monoclinic Cd$_{3}$ClF$_{5}$ [No. 10] | r²SCAN+rVV10 | bulk modulus 86 GPa
DySCl [P21/c] | G0W0 with the Bethe-Salpeter equation (from r²SCAN) (remark: 4f levels left out) | energy of the lowest direct exciton by G0W0 and the Bethe-Salpeter equation 4.03 eV | calculated binding energy of the exciton that the optical gap counts 0.48 eV
ZrFe6Sn6 [P6/mmm] | DFT (r2SCAN) | largest atomic moment 2.71 μB | magnetisation 0.00 T | size of the spin polarisation at Fermi level 0.00 % | lead of parallel spins over the best other order -8 meV per magnetic atom
BaGeTeO6 [P312] | hybrid DFT (HSE06) | calculated least direct gap 5.19 eV | calculated band gap with spin-orbit coupling 5.02 eV
tetragonal ScZr$_{4}$N$_{5}$(001) surface [No. 87] | BEEF-vdW, on RPBE's structures | adsorption energy of O by BEEF-vdW -1.00 eV
β-Si$_{3}$N$_{4}$, S interstitial defect | r²SCAN, against HSE06's band edges | defect's donor level, below the conduction-band bottom 4.41 eV | defect's acceptor level, above the valence-band top 2.98 eV | defect's deepest level, from the nearer band edge 2.79 eV
monoclinic Y$_{8}$As$_{4}$S$_{3}$ [No. 12] | r²SCAN+rVV10 | formation energy -1.9 eV/atom
tetragonal Pr$_{2}$HgSi$_{2}$(310) surface [No. 127] | DFT (r2SCAN) | surface energy 1.0 J/m2
triclinic MnSnF$_{4}$(1$\bar{1}$1) surface [No. 2] | r²SCAN+U | surface energy 0.3 J/m2
orthorhombic YF$_{3}$, Cu interstitial defect | r²SCAN, against HSE06's band edges | defect's donor level, below the conduction-band bottom 2.65 eV | defect's acceptor level, above the valence-band top 7.61 eV | defect's deepest level, from the nearer band edge 4.34 eV
rhombohedral Lu$_{6}$WO$_{12}$ [No. 148] | DFT (r2SCAN) | shear modulus 75 GPa | Young's modulus 196 GPa
monoclinic V$_{3}$MoO$_{6}$ [No. 5] | hybrid DFT (HSE06) | largest atomic moment 1.50 μB | magnetisation 0.00 T | lead of parallel spins over the best other order -78 meV per magnetic atom